Calculated properties

Within r2SCAN+SOC, CaZrIr2 (P4/mmm) (remark: doubtful) is found to have a density of states within about 0.2 eV of the Fermi level of 0.369 states/eV per atom and a mean Fermi velocity of 5.243 10⁵ m/s.
Mg4CuAl (I422) was studied in DFT (r2SCAN) (remark: doubtful: the k-mesh, or the interpolation on it, may be too coarse), where its lattice constant a equals 6.779 Å and its lattice constant c equals 5.038 Å.
Within WC, barium aluminum tantalate (Ba2AlTaO6) (Fm-3m, No. 225) (remark: doubtful) is found to have a hole mass (harmonic mean over directions) of 1.145 m_e.
Within PET-OMat-S (machine-learned potential), In3GaP2Sb2 (C2/m, No. 12) (constrained to the In3GaAs2Sb2 lattice) (remark: without LO-TO splitting) is found to have a top optical phonon of 177 cm-1.